Computed values

Within hybrid DFT (HSE06), LiTlO2 in I41/amd is found to have a magnetic moment of 0.0 μB per atom.